Computed values

the gas-phase protolysis TaI5 + N2H4 → Ta(NH2NH)I4 + HI was studied in ωB97X-D3(BJ), where its newly formed Ta–N bond distance in product 1 equals 1.93 Å, its Mayer bond index for the Ta-N bond formed in the first product equals 1.70, its Ta Hirshfeld charge (first product) equals 0.43 e, its d(H–I) of the new bond in the second product equals 1.61 Å and its Mayer bond order (MBO) of the newly formed H–I bond in the second product equals 0.99.

the gas-phase protolysis Ta((CH3)3CN)(N(CH3)2)3 + HCl → Ta((CH3)3CN)(N(CH3)2)2Cl + HN(CH3)2 was studied in ωB97X-D3(BJ), where its distance between the Ta and N atoms of the reacting bond in the first reactant equals 2.00 Å, its BO_Mayer(Ta–N) of the reacting bond in reactant 1 equals 1.06, its Hirshfeld partial charge on the Ta atom of the first reactant equals 0.67 e, its reacting H-Cl bond distance in reactant 2 equals 1.28 Å and its H-Cl Mayer BO (reacting bond, reactant 2) equals 0.99.

the first transition state in the aqueous cleavage of the Ta-N bond of TaO(OH)2-NHTaO(OH)2 (a cluster model of the oxidised surface of a nitride of Ta) by H2O2 (keeping its O-O bond) (3 further explicit waters, etchant at 1 mol/L, a path on which the metal first binds the new group; at this point: Ta-O forms) was studied in B3LYP-D4/C-PCM, where its Ta–N distance to the leaving group equals 2.276 Å, its imaginary frequency (absolute value) equals 78 cm-1, its length of the forming Ta–O bond equals 3.203 Å and its angle between the incoming and leaving groups at the reaction center equals 96 °.

the second transition state in the aqueous cleavage of the Ta-N bond of TaO(OH)2-NHTaO(OH)2 (a cluster model of the oxidised surface of a nitride of Ta) by F⁻ (3 further explicit waters, etchant at 1 mol/L, a path on which the metal first binds the new group; at this point: Ta-N breaks) was studied in B3LYP-D4/C-PCM, where its Ta–N distance to the leaving group equals 3.383 Å and its imaginary frequency (absolute value) equals 36 cm-1.

gaseous Ta(NtBu)(OH)3 (name: (tert-butylimido)trihydroxotantalum) was studied in ωB97X-D3(BJ), where its R_Ta–N equals 1.762 Å, its Ta–O interatomic distance (central atom to ligand) equals 1.922 Å, its angle subtended at Ta by N and O equals 109 °, its smallest O–Ta–O valence angle equals 109 ° and its θ_max(O–Ta–O) equals 110 °.

the first transition state in the aqueous cleavage of the Ta-N bond of TaO(OH)2-NHTaO(OH)2 (a cluster model of the oxidised surface of a nitride of Ta) by HF with H3O⁺ (3 further explicit waters, etchant at 1 mol/L, its parts already together, a path on which the metal first binds the new group; at this point: Ta-F forms and H transfer) was studied in B3LYP-D4/C-PCM, where its Ta–N distance to the leaving group equals 2.230 Å, its imaginary frequency (absolute value) equals 108 cm-1, its length of the forming Ta–F bond equals 3.104 Å and its angle between the incoming and leaving groups at the reaction center equals 94 °.

Within ωB97X-D3(BJ), the transition state of the gas-phase silylation Ta((CH3)3CN)(N(CH3)2)3 + SiH4 → Ta((CH3)3CN)(N(CH3)2)2(SiH3) + HN(CH3)2 (singlet path) is found to have a length of the Ta-N bond being cleaved of 2.13 Å, a Mayer bond order of the scissile tantalum–nitrogen bond of 0.64, a length of the H-Si bond being cleaved of 1.96 Å, a Mayer bond order of the scissile hydrogen–silicon bond of 0.61, a length of the forming Ta–Si bond of 3.96 Å and a BO_Mayer(Ta–Si) of the forming bond of 0.17.

Within B3LYP-D4/C-PCM, the first transition state in the aqueous cleavage of the Ta-N bond of TaO(OH)2-NHTaO(OH)2 (a cluster model of the oxidised surface of a nitride of Ta) by HO2⁻ (keeping its O-O bond) (3 further explicit waters, etchant at 1 mol/L, a path on which the metal first binds the new group; at this point: Ta-O forms and H transfer) is found to have a Ta–N distance to the leaving group of 2.365 Å, an imaginary frequency (absolute value) of 86 cm-1, a length of the forming Ta–O bond of 3.206 Å and an angle between the incoming and leaving groups at the reaction center of 88 °.

Within ωB97X-D3(BJ), gaseous Ta(NEtMe)2⁻ (triplet, anion of: bis(ethylmethylamido)tantalum) (remark: a ground state's spin is unsure) is found to have a Ta–N interatomic distance (central atom to ligand) of 2.019 Å and a bond angle ∠(N–Ta–N) of 142 °.

gaseous Ta(NEt)Cl3⁺ (doublet, cation of: trichloro(ethylimido)tantalum) was studied in ωB97X-D3(BJ), where its R_Ta–N equals 1.859 Å, its shortest centre–ligand Ta–Cl bond distance equals 2.223 Å, its longest centre–ligand distance r_max(Ta–Cl) equals 2.233 Å, its smallest Cl–Ta–Cl valence angle equals 110 °, its θ_max(Cl–Ta–Cl) equals 115 ° and its θ_min(Cl–Ta–N) equals 107 °.

gaseous Ta(NH2)⁺ (quartet, cation of: amidotantalum) was studied in ωB97X-D3(BJ) (remark: a ground state's spin is unsure), where its R_Ta–N equals 1.893 Å.

gaseous Ta(NtBu)(OH) (name: (tert-butylimido)(hydroxo)tantalum) was studied in ωB97X-D3(BJ), where its R_Ta–N equals 1.743 Å, its R_Ta–O equals 1.881 Å and its angle subtended at Ta by N and O equals 115 °.